* AlN, (O_N–S_N) defect complex, charge 0: DFT-r2SCAN (remark: such values missed their lab check, which had only other elements) initial-state ΔBE(Al 2p) vs. defect-free crystal (single atom at r = 1.7 Å from defect center) -0.30 eV, Al 2p XPS BE shift vs. pristine bulk in the initial-state approximation (single atom 2.5 Å from the defect centre, 4th highest in value of 4 environments at this distance) 0.04 eV, initial-state Al 2p core-level binding energy shift relative to pristine bulk for an atom 2.5 Å from the defect center (3rd highest value among 4 inequivalent site types at that distance) 0.20 eV, initial-state Al 2p core-level binding energy shift relative to the pristine crystal for an atom 2.5 Å from the defect center (2nd highest value among 4 inequivalent site types at that distance) 0.29 eV, aluminum 2p initial-state core-level shift (CLS) in binding energy with respect to the pristine crystal, for the one atom with the highest value among 4 inequivalent types 2.5 Å from the center of the defect 0.35 eV, initial-state ΔBE(Al 2p) vs. defect-free crystal (single atom at r = 3.1 Å from defect center) 0.14 eV
* α-Al2O3 (R-3c), Ga on Al's site next to interstitial O, charge 0: DFT-r2SCAN (remark: such values missed their lab check, which had only other elements) ΔEB(Al 2p) relative to the perfect crystal (initial state, mean of 2 atoms 2.1 Å from the defect centre) 0.16 eV, initial-state ΔBE(Al 2p) vs. defect-free crystal (single atom at r = 2.8 Å from defect center) 0.03 eV, initial-state ΔBE(Al 2p) vs. defect-free crystal (single atom at r = 4.8 Å from defect center) -0.16 eV